Within PBEsol, rhombohedral Cd5Zn2SSe6 (R3m) (+1.5% biaxial strain in the (10-10) plane) is found to have a calculated direct band gap of 0.434 eV.
Within PBEsol, orthorhombic SrPbZrTiO6 (Pmm2) is found to have a calculated direct band gap of 2.825 eV.
beta-cristobalite-type GeO2 (I-42d) was studied in B3LYP, where its calculated direct band gap equals 5.856 eV. Experiment gives GeO2 (rutile, P42/mnm) a band gap of 4.68 eV.
hexagonal GeSiO4 (P63mc) was studied in LDA, where its calculated direct band gap equals 4.297 eV.
tetragonal Pb3Ti2SnO9 (P4/mmm) (at 6 GPa) was studied in HSEsol, where its calculated direct band gap equals 2.872 eV.
rhombohedral Ag2Ge2O3 (R-3m) (at 1.5 GPa) was studied in HSE06@PBE, where its calculated direct band gap equals 2.287 eV.
Within HSEsol, orthorhombic Cs2CuNbSe4 (Fddd) (at 0.5 GPa) is found to have a calculated direct band gap of 2.868 eV.
trigonal Ga6P5As (P3m1) was studied in r²SCAN, where its calculated direct band gap equals 1.741 eV.